Simulation summary

We ran r²SCAN on orthorhombic Cu₂Zn₃O₄ in Pca2₁, No. 29 and found that its density ρ is 6.00 g cm⁻³, its energy relative to the most stable decomposition products is 55 meV/atom, its cohesive energy of the solid is 3.83 eV per atom and its density of states at the Fermi energy is 0.02 per eV per atom.